1. triclinic C13H7Cl2N2O2 [No. 2]: r2SCAN+rVV10 formation energy relative to the convex hull 460 meV/atom, energy of cohesion 5.16 eV atom⁻¹, density 1.66 g/cm3
2. tetragonal La2Ni2Sn [No. 127]: r2SCAN meta-GGA density of states at the Fermi energy including spin-orbit interaction 0.62 per eV per atom
3. orthorhombic Ba6Ag5Zn [No. 65]: r2SCAN meta-GGA imaginary part of the interband dielectric function at 0.5 eV 22, imaginary part of the interband dielectric function at 0.75 eV 6.6, imaginary part of the interband dielectric function at 1 eV 5.0, imaginary part of the interband dielectric function at 1.25 eV 8.0, imaginary part of the interband dielectric function at 1.5 eV 7.6, imaginary part of the interband dielectric function at 2 eV 5.0
4. monoclinic ScSi4B18C [No. 12]: r2SCAN meta-GGA single-crystal elastic constant C44 179 GPa, single-crystal elastic constant C55 180 GPa, single-crystal elastic constant C66 119 GPa, single-crystal elastic constant C15 -3.9 GPa, single-crystal elastic constant C25 -0.7 GPa, single-crystal elastic constant C35 32.8 GPa
5. orthorhombic HfTi3 [No. 59]: r2SCAN meta-GGA unscreened free-carrier plasma energy ħω_p 3.49 eV, lowest of the three principal unscreened plasma energies 3.39 eV, lowest plasmon frequency 9.48 eV, solar absorptance of an opaque sample 40 %, daylight transmittance of a 10 nm film 17 %, spectral width of the hyperbolic regime 0.00 eV
6. triclinic Li2PbO2 [No. 2]: r2SCAN meta-GGA formation energy relative to the convex hull 46 meV/atom, energy of cohesion 3.97 eV atom⁻¹, density 6.19 g/cm3, ΔHf (incl. SOC) -1.603 eV atom⁻¹
7. FeRhF [P2/m]: r2SCAN meta-GGA nearest-neighbour bond length d(Fe–F) 2.04 Å, nearest-neighbour bond length d(Fe–Rh) 2.51 Å
8. Y(NO3)3 [P21/c]: r2SCAN+rVV10 average electron effective mass 4.00 m_0